First-principles data

r²SCAN+rVV10 predicts that rhombohedral Sc2MnMoO6 [No. 146] has a mean density of states in a window of roughly ±0.2 eV centred on E_F of 0.370 states/eV per atom, a spin polarisation of the electronic states near the Fermi level of 100 % and a largest on-site spin moment of 4.370 μ_B.
SevenNet-l3i5 (machine-learned potential) predicts that Cs3KF4 [R3m] has a V/N of 27.4 Å^3/atom.
MS1 predicts that AgIn5 [I4/mcm] has a calculated band gap of 0.00 eV.
PBEsol predicts that cubic NbRhCo4 [No. 216] (moments aligned in the same direction) has a cell length a of 6.586 angstrom, a volumetric mass density of 10.03 g/cm3 and an average nearest-neighbor distance of 2.456 angstrom.
LDA predicts that tetragonal TiFePd2 [No. 139] has a net spin moment of 0.57 Bohr magnetons per atom.
HSE06 predicts that hexagonal SnTe2 [No. 186] has a mean density of states in a window of roughly ±0.2 eV centred on E_F of 0.220 states/eV per atom.
HSE12s predicts that monoclinic TaMo6Cr [No. 12] (C2/m configuration) (remark: doubtful: it includes the strain energy of another functional's geometry) has a total-energy difference E − E(ordered Cmmm) of -20.48 meV atom⁻¹.
AM05 predicts that ScPd2Ga7 [I4/mmm] (remark: doubtful: it includes the strain energy of another functional's geometry) has an E_form of -0.50 eV per atom.
PBEsol gives orthorhombic NbRh5 [No. 65] (biaxially strained by -0.8% in the (010) plane) a mean density of states in a window of roughly ±0.2 eV centred on E_F of 0.811 states/eV per atom, an energy difference ΔE with respect to the unstrained lattice of 2.809 meV atom⁻¹ and an average in-plane stress (tensile positive) of -3.747 GPa.
PBEsol predicts that rhombohedral Ga2B2P3Sb [No. 160] (+4.5% biaxial strain parallel to (0001), zero out-of-plane strain) has a calculated E_g (direct) of 0.174 eV.
GW (G₀W₀@PBE) gives trigonal Sc2Zn2O5 [No. 164] a calculated band gap of 3.81 eV.
vdW-DF2 gives LaLuAl2O6 [P4/mmm] (remark: doubtful) a hole effective mass (harmonic mean over directions) of 0.962 m₀.